MgZr2Zn (P4/mmm, no. 123); LDA; D(E) averaged from about 0.2 eV below to about 0.2 eV above EF: 0.871 states/eV per atom
Zr2PbGeS6Se2 (Cm, no. 8); HSE06+D3(BJ); harmonic average of the effective mass of holes over crystal directions: 0.398 m₀
ZrNbCGa (P-3m1, no. 164); WC; D(E) averaged from about 0.2 eV below to about 0.2 eV above EF: 0.305 states/eV per atom
Ti3VIn2 (P4/mmm, no. 123), under an applied pressure of 10 GPa; HSE06 (remark: without LO-TO splitting); highest Γ-point phonon frequency: 312 cm⁻¹
CaTaN2 (R-3m, no. 166); PBEsol; bulk modulus B: 214 GPa
Sr2H4SeS3 (Cm, no. 8), -3% axial strain in the [001] direction; evGW0@PBEsol; calculated E_gap: 5.35 eV
MgTiCu2Ga2 (P-3m1, no. 164); r²SCAN; D(E) averaged from about 0.2 eV below to about 0.2 eV above EF: 0.315 states/eV per atom; direction-averaged ωp: 4.736 eV; in-plane Drude plasma frequency: 4.618 eV; unscreened plasma frequency along c: 4.965 eV; product of resistivity and electron mean free path, averaged over directions: 14.05 10⁻¹⁶ Ω m²; ab-plane ρ × λ: 14.30 10⁻¹⁶ Ω m²
SrPbSO6 (P312); r2SCAN+rVV10; formation energy per atom: -1.51 eV/atom
YLuNb2O8 (I-4, no. 82); r²SCAN (remark: doubtful: the cell and its end members may not have kept one structure); E_mix (ref. YNbO4 and LuNbO4, both I41/a): 0.971 meV atom⁻¹
CaAg2GeSi (I4mm, no. 107); BLYP; D(E) averaged from about 0.2 eV below to about 0.2 eV above EF: 0.316 states/eV per atom
Sc3CuO6 (P-1, no. 2), (010) biaxial strain, ε = -1.5%; PBEsol (remark: doubtful); static dielectric constant ε0: 19.1
Zr2MoPd (P4/mmm, no. 123), lattice fixed to that of Ta2MoPd; PBEsol; bulk resistivity at room temperature: 22.5 micro-ohm cm
Be4IrGa (F-43m); r²SCAN; formation energy per atom: -0.45 eV/atom
strontium trisulfide (SrS3) (P-421m, no. 113); r²SCAN; static dielectric constant ε0: 13.2
KSrI3 (Cmcm, no. 63); PBEsol; cell volume per atom: 42.2 Å³ per atom
InGa3Al4As8 (R3m); PBEsol; density ρ: 4.573 g cm⁻³; mean NN distance: 2.461 Å; a: 4.045 Å; length of lattice vector c: 79.31 Å; ⟨d⟩ from the As site to its 4 NNs: 2.478 Å
NaLiAg2HfS4 (P-42m), +1% biaxial strain in the (001) plane; evGW0@r2SCAN; calculated smallest valence-to-conduction band gap at the same k-point: 3.953 eV
BeAg2SnTe4 (I-42m, no. 121); HSE06 (remark: doubtful); calculated E_gap: 0.31 eV
Al2TeS4 (C2/m, no. 12), lattice fixed to that of Ga2TeS4; PET-MAD-S 1.6+D3(BJ) (machine-learned potential) (remark: without LO-TO splitting); highest Γ-point phonon frequency: 543 cm⁻¹
TaPt2Ag (I4/mmm, no. 139); PBEsol; cell volume per atom: 15.6 Å³ per atom
Li2TaNbO6 (Amm2, no. 38), (001) in-plane biaxial strain of +1%, no out-of-plane cell relaxation; revPBE0+SOC; calculated smallest valence-to-conduction band gap at the same k-point: 5.908 eV
AlBNP (P3m1, no. 156), -2% axial strain in the [1-100] direction; r²SCAN; avg. transverse strain εT: 0.329 %
ScGaN2 (R-3m, no. 166); PBEsol; density ρ: 5.742 g cm⁻³; mean NN distance: 2.165 Å; a: 3.094 Å; length of lattice vector c: 29.87 Å; ⟨d⟩ from the Ga site to its 6 NNs: 2.149 Å
ScAgGa (Imm2, no. 44); PBEsol; formation energy per atom: -0.50 eV/atom